compound & space group & theory & reflectivity for light of wavelength 450 nm [%] & reflectivity for light of wavelength 550 nm [%] & reflectivity for light of wavelength 633 nm [%] & reflectivity for light of wavelength 650 nm [%] \\
\hline
Sr$_2$PdSb$_3$ & Pmm2 & r²SCAN+rVV10 & 45 & 46 & 46 & 45 \\
ZrNbBi & I4/mmm & r2SCAN meta-GGA & 47 & 49 & 53 & 54 \\
TaCoGa5 & P4/mmm & r2SCAN meta-GGA & 50 & 49 & 51 & 52 \\
Cu$_2$AgAu & Cm & r2SCAN meta-GGA & 55 & 66 & 75 & 78 \\
Y$_3$Cu$_2$Zn & P-3m1 & r2SCAN meta-GGA & 36 & 42 & 45 & 46 \\
La3Cu6Ga5 & Immm & r2SCAN meta-GGA & 53 & 54 & 55 & 56 \\
U2Ni21B6 & Fm-3m & r2SCAN meta-GGA & 56 & 58 & 58 & 60 \\
LaZnSn & P6$_3$/mmc & r2SCAN meta-GGA & 44 & 40 & 45 & 48 \\
La$_4$Bi$_2$N & I4/mmm & r²SCAN+rVV10 & 33 & 35 & 33 & 32 \\
VMnRuZn & F-43m & r2SCAN meta-GGA & 54 & 52 & 51 & 51 \\
La$_2$Mg$_3$Pd$_2$ & C2/m & r2SCAN meta-GGA & 52 & 62 & 64 & 64 \\
Os$_3$AlSi$_2$ & P4/mmm & r2SCAN meta-GGA & 38 & 28 & 15 & 15 \\
RuAgSn4 & I4/mcm & r2SCAN meta-GGA & 57 & 55 & 54 & 53 \\
CaPd$_2$Au$_{10}$ & Fmmm & r2SCAN meta-GGA & 51 & 56 & 60 & 61 \\
SmCu2In & Fm-3m & r2SCAN meta-GGA & 44 & 53 & 47 & 45 \\
ZrIrIn$_2$ & Cmcm & r2SCAN meta-GGA & 52 & 56 & 60 & 61 \\
Ta2CrB2 & P4/mbm & r2SCAN meta-GGA & 50 & 53 & 53 & 54 \\
Ag2AuSn2 & P-1 & r2SCAN meta-GGA & 67 & 67 & 71 & 72 \\
PtInSn & F-43m & r2SCAN meta-GGA & 56 & 49 & 48 & 50 \\
BaNiCuSi & P-6m2 & r2SCAN meta-GGA & 39 & 48 & 53 & 54 \\
Ti5Sn3P & P63/mcm & r2SCAN meta-GGA & 44 & 43 & 53 & 53 \\
NbFe2 & Fd-3m & r2SCAN meta-GGA & 57 & 58 & 61 & 61 \\
Mg5AuZn2 & I4/mcm & r2SCAN meta-GGA & 81 & 85 & 87 & 87 \\
SrMg$_8$Pd$_4$ & I4/mmm & r2SCAN meta-GGA & 60 & 76 & 79 & 78 \\
Sr3Au2As4 & C2/m & r²SCAN+rVV10 & 42 & 41 & 44 & 43 \\
Ba$_2$ScPd$_7$P$_3$ & I-4m2 & r2SCAN meta-GGA & 43 & 47 & 47 & 48 \\
Nb4GeB2P & P-6m2 & r2SCAN meta-GGA & 45 & 49 & 54 & 53 \\
LaZrPd4Al2 & P-6m2 & r2SCAN meta-GGA & 44 & 41 & 40 & 40 \\
Ca4NTe2 & I4/mmm & r²SCAN+rVV10 & 20 & 12 & 8 & 8 \\
BaAu$_5$In$_2$ & Immm & r2SCAN meta-GGA & 66 & 67 & 65 & 65 \\
Ti$_6$BTe$_2$ & P-62m & r2SCAN meta-GGA & 46 & 54 & 56 & 57 \\
Sc$_6$Ir$_2$In & Immm & r2SCAN meta-GGA & 47 & 50 & 54 & 54 \\